Calculated properties

Formula, Symmetry, Case, observed, Functional, Result
CaCeBi2O6, No. 6, -, -, r2SCAN, mass density 6.81 g/cm3; E_coh per atom 5.10 eV/atom
ThSi2 (thorium disilicide), No. 141, -, "density 7.9 g/cm³ (tetragonal, 298 K)", r2SCAN, mass density 7.77 g/cm3; energy relative to competing phases 14 meV atom⁻¹; E_coh per atom 5.71 eV/atom; N(E_F) 0.68 per eV per atom
Ca2Ir3Si, No. 166, -, -, r2SCAN, mass density 11.02 g/cm3; energy relative to competing phases 59 meV atom⁻¹; E_coh per atom 5.73 eV/atom; N(E_F) 0.56 per eV per atom
Ta4N5, No. 87, -, -, r²SCAN+rVV10, mass density 13.20 g/cm3; energy relative to competing phases 41 meV atom⁻¹; E_coh per atom 7.71 eV/atom; N(E_F) 0.16 per eV per atom
Ca2SmMg4Ge4, Immm, -, -, r2SCAN, mass density 4.20 g/cm3; energy relative to competing phases 38 meV atom⁻¹; N(E_F) 0.18 per eV per atom
Sr8(CN2)Te7, No. 166, -, -, r²SCAN+rVV10, mass density 4.64 g/cm3; energy relative to competing phases 32 meV atom⁻¹; E_coh per atom 4.58 eV/atom
TiCoNi2, Ama2, -, -, r2SCAN, mass density 8.12 g/cm3; E_coh per atom 5.01 eV/atom; N(E_F) 0.534 per eV per atom
MgGa2O4 (magnesium gallate), No. 160, -, "MgGa2O4 (spinel, Fd-3m): density 5.298 g/cm³ (X-ray density)", r2SCAN, mass density 5.24 g/cm3; E_coh per atom 5.05 eV/atom
CdI, P-3m1, -, -, r²SCAN+D4, mass density 5.24 g/cm3; energy relative to competing phases 41 meV atom⁻¹
YRhSi3, No. 107, without spin polarization, -, r2SCAN, mass density 5.44 g/cm3; E_coh per atom 5.52 eV/atom; N(E_F) 0.29 per eV per atom
Pd4Te, No. 63, -, Pd4Te (primitive cubic): density 11.4 g/cm³ (pycnometry), r2SCAN, mass density 9.84 g/cm3; energy relative to competing phases 81 meV atom⁻¹; E_coh per atom 3.89 eV/atom; N(E_F) 0.92 per eV per atom
AcSnI, P-3m1, -, -, r²SCAN+rVV10, mass density 6.58 g/cm3; energy relative to competing phases 106 meV atom⁻¹; E_coh per atom 4.08 eV/atom; N(E_F) 0.34 per eV per atom